Computed values

Task: estimate the LAK on r2SCAN geometries result for a Ga atom (with a share of the trapped electrons; neighbours O at 1.84, 1.86 and 1.94 Å; nearest metal In at 2.58 Å; 1.94 Å from the defect) at an O vacancy holding one H (charge -1; as H on metal; the missing O was bonded to 2 In and 2 Ga; nearest metals In at 1.9 Å, Ga at 1.9 Å, Ga at 2.1 Å, In at 2.6 Å and Ga at 3.5 Å) in amorphous In-Ga oxide (In:Ga = 2:1) (remark: such values missed their lab check; a learned potential made the glass; metals trap two of the electrons, and in HSE06 such forms are almost never as stable as charge +1).
Answer: nuclear quadrupole coupling constant C_Q of ⁷¹Ga 15.7 MHz and quadrupolar asymmetry 0.41

Task: estimate the r²SCAN result for an extra He atom in amorphous Ti35Si22N43 (in one cell, at the highest saddle of the easiest endless path, with nearby atoms Ti 1.93, Ti 2.21, N 2.25 Å away, without zero-point energy) (remark: not checked against measurements; a lowest site has an imaginary mode, so a lower one may exist; for H in metallic glasses such barriers are mostly above the measured ones; a learned potential made the glass).
Answer: diffusion activation energy E_D 2.53 eV